DFT results

DFT-PBEsol run on D03-ordered Fe₃Al, [110] axis strained uniaxially by -0.75% finished: μ_orb of the most magnetic element = 0.053 μ_B, strain-induced change in total energy = 0.433 meV atom⁻¹, stress along the uniaxial loading direction (positive for tension) = -1.512 GPa